DFT results

| compound | space group | theory | calculated smallest direct gap [eV] | shear modulus (Hill average) [GPa] | Young's modulus (Hill average) [GPa] | elastic constant C11 [GPa] | elastic constant C12 [GPa] | elastic constant C13 [GPa] |
|---|---|---|---|---|---|---|---|---|
| Al3BN2P2 | P-4m2, No. 115 | HISS | 1.534 | 110.7 | 272.0 | 340.2 | 44.78 | 123.5 |